Simulation summary

LiNaO in P4/nmm by r2SCAN → V/N 9.9 Å³/atom